| crystal | symmetry | theory | remark | electron band mass [m_0] |
|---|---|---|---|---|
| InGa₂Al₃P₆ | P3m1, no. 156 | LDA | doubtful | 0.19 |
| CsRbNa₄Cu₂S₄ | Cmmm, no. 65 | r2SCAN+D4 | - | 0.38 |